DFT results

| formula | space group | system | method | remark | result |
|---|---|---|---|---|---|
| tetragonal In₂SbAs | #115 | neutral copper in an interstitial position (Cuᵢ), cell size N_atoms = 32 | LDA | - | calculated gap between filled and empty levels 0.000 eV |
| PbMgSeTe | R3m | neutral Te vacancy, 28-atom cell | PBE | - | calculated gap between filled and empty levels 0.547 eV |
| 2H-MoSe₂ | #194 | niobium on the molybdenum site (Nb_{Mo}), biaxial ε_∥ = +3% on (0001), 25% Nb | HSE03 | doubtful: the moment doesn't fit the electron count, so bands are partly filled on this k-mesh | calculated gap between filled and empty levels 0.000 eV; net spin moment of the cell 0.653 μB; largest spin moment on one atom 0.487 μB |
| rhombohedral MgCd₂Zn₃O₆ | #146 | copper on the cadmium site (Cu_{Cd}) (site 2 of 2), 1/4 substitution | PBEsol | - | calculated gap between filled and empty levels 0.000 eV |
| rhombohedral MgBi₂TiS₆ | #146 | cadmium on the bismuth site (Cd_{Bi}) (site 2 of 2), 1/6 substitution | PBEsol0 | - | calculated gap between filled and empty levels 0.000 eV |
| Y4Bi3Sb | Pm-3m | neutral Bi-on-Sb antisite, 32-atom cell | r²SCAN | - | calculated gap between filled and empty levels 0.000 eV |
| trigonal SnGe₇ | #156 | neutral tin vacancy defect (Vac_{Sn}), cell size N_atoms = 32 | GFN1-xTB (tight binding) | - | calculated gap between filled and empty levels 0.000 eV |
| rhombohedral B₂NP | #160 | neutral boron on the phosphorus site (B_{P}), cell size N_atoms = 52 | PBEsol | - | calculated gap between filled and empty levels 0.000 eV |
| TiSnS2Se2 | P3m1 | neutral Se vacancy (next to 3 Ti), 24-atom cell | HSE06 | - | calculated gap between filled and empty levels 0.000 eV |
| CsAuBr₃ perovskite | #139 | neutral gold vacancy defect (Vac_{Au}) (2-fold site), cell size N_atoms = 30 | LDA | - | calculated gap between filled and empty levels 0.000 eV |
| rhombohedral Al₂NP | #160 | magnesium on the aluminum site (Mg_{Al}) (4-fold site), 1/14 substitution | HSE06 | doubtful: the step to a band edge, which was taken from another method's bands, may not hold here | calculated gap between filled and empty levels 0.000 eV |
| trigonal CdZnO₂ | #156 | neutral cadmium on the zinc site (Cd_{Zn}) (site 2 of 3), cell size N_atoms = 36 | PBEsol | - | calculated gap between filled and empty levels 0.000 eV |
| monoclinic Ge₂STe | #6 | - | mBJ | doubtful: the k-points may have missed a band edge, or a crossing of bands | calculated gap between filled and empty levels 0.088 eV |
| rhombohedral Ge₅Si₃ | #160 | neutral silicon vacancy defect (Vac_{Si}) (site 2 of 3), cell size N_atoms = 32 | PBEsol | - | calculated gap between filled and empty levels 0.000 eV |
| hexagonal HfC | #186 | boron on the carbon site (B_{C}) (site 2 of 2), 1/16 substitution | PBE | - | calculated gap between filled and empty levels 0.000 eV |
| monoclinic GaAl₇N₈ | #6 | carbon on the nitrogen site (C_{N}) (site 2 of 8), 12.5% C-doped | PBEsol | - | calculated gap between filled and empty levels 0.000 eV |
| tetragonal ZrSiS | #129 | hafnium on the zirconium site (Hf_{Zr}), (001)-oriented, in-plane biaxial strain of -2.4%, 1 of 8 sites doped | HSE06 | - | calculated gap between filled and empty levels 0.000 eV |
| cubic WO₃ | - | neutral tungsten vacancy defect (Vac_{W}), cell size N_atoms = 32 | r²SCAN | - | calculated gap between filled and empty levels 0.000 eV |
| rhombohedral InGaO₃ | #161 | zinc on the gallium site (Zn_{Ga}), 12.5% Zn-doped | PBE0+D3(BJ) | - | calculated gap between filled and empty levels 0.000 eV; net spin moment of the cell 1 μB; largest spin moment on one atom 0.118 μB |
| trigonal GeSSe | #156 | nitrogen on the sulfur site (N_{S}), 1/9 substitution | PBE+D3(BJ) | - | calculated gap between filled and empty levels 0.000 eV |
| trigonal Sn₃TiS₄Se₄ | #156 | zirconium on the tin site (Zr_{Sn}) (site 3 of 3), 1/12 substitution | LDA | - | calculated gap between filled and empty levels 0.041 eV |
| monoclinic HfMoAs₄ | #8 | - | HSEsol | - | calculated gap between filled and empty levels 0.113 eV |
| TaNbSb2 | P1 | Ti substituting for Ta (site 3 of 4), 25% Ti | r²SCAN | - | calculated gap between filled and empty levels 0.000 eV |
| triclinic MgMn₄O₆ | #2 | iron on the manganese site (Fe_{Mn}) (site 1 of 2), 1/12 substitution | PBEsol | - | calculated gap between filled and empty levels 0.076 eV |